Calculated properties

Crystal	Symmetry	Case	Theory	Result
α-quartz SiO₂	P3₂21, No. 154	aluminum–vacancy complex (Al(Si)–V(O)), charge state +1, C1 symmetry	PBEsol at r²SCAN's lattice	average Al–O bond length over 3 bonds to the defect Al 1.686 Å
indium gallium zinc oxide (InGaZnO₄)	P2/m, No. 10	aluminum dopant on a gallium site (Al(Ga)), Ga and Zn arranged in rows, Cs-symmetric defect in the 0 charge state	r2SCAN	average Al–O bond length over 3 bonds to the defect Al 1.816 Å; total spin magnetic moment 0 μ_B